* CaZn in Pm-3m: BEEF-vdW DOS near E_F (about ±0.2 eV) 0.722 states/eV per atom, mean carrier speed at the Fermi energy 6.010 10⁵ m/s, ħω_p (directional average) 5.761 eV, orientationally averaged ρλ figure of merit 10.89 10⁻¹⁶ Ω m²
* Mg2Pd3Ga in P-3m1, trigonal: r2SCAN+D3(BJ)-ATM DOS near E_F (about ±0.2 eV) 0.368 states/eV per atom
* MgAgAl4 in C2/m, monoclinic: MS2 DOS near E_F (about ±0.2 eV) 0.357 states/eV per atom
* HfFe4Pd in F-43m, +2.25% shear strain between [110] and [001]: r2SCAN+rVV10 DOS near E_F (about ±0.2 eV) 0.729 states/eV per atom, degree of spin polarisation around E_F -66.89 %, maximum atom-resolved spin moment 2.641 Bohr magnetons, E(ε) − E(0) 2.036 meV/atom, tangential stress 2.181 GPa
* hcp Fe in P63/mmc: WC DOS near E_F (about ±0.2 eV) 1.214 states/eV per atom, mean carrier speed at the Fermi energy 3.690 10⁵ m/s
* Sr2Ir2AlSi in P4mm, tetragonal, under biaxial strain of -1.5% in the (001) plane: LDA DOS near E_F (about ±0.2 eV) 0.517 states/eV per atom, E(ε) − E(0) 6.470 meV/atom, half-trace of the in-plane stress tensor (compression negative) -2.968 GPa
* GeSbTe3 in R3m, rhombohedral, -2.4% strain along [1-100], no Poisson relaxation: r2SCAN+rVV10 DOS near E_F (about ±0.2 eV) 0.421 states/eV per atom, E(ε) − E(0) 4.184 meV/atom, σ (uniaxial, tension positive) -1.874 GPa
* P2Te5 in C2/m, monoclinic: LDA DOS near E_F (about ±0.2 eV) 0.210 states/eV per atom